Simulation summary

According to r2SCAN, TiSiO4 (F-43m) (+3% biaxial strain in the (001) plane, other dimensions held) has a mean distance to the nearest neighbour of 1.681 Å, a shortest distance from Ti to its first shell of neighbours of 1.839 Å and a longest distance from Ti to its first shell of neighbours of 1.839 Å.